DFT results

We ran ωB97X-D3(BJ) on the transition state of the gas-phase protolysis WH2Cp2 + HI → WH2CpI + CpH (on the singlet potential energy surface) and found that its W-C distance (breaking bond) is 2.17 Å, its W-C Mayer bond order (breaking bond) is 2.54, its H-I distance (breaking bond) is 2.52 Å, its H-I Mayer bond order (breaking bond) is 0.14, its W-I distance (forming bond) is 3.79 Å and its W-I Mayer bond order (forming bond) is 0.30.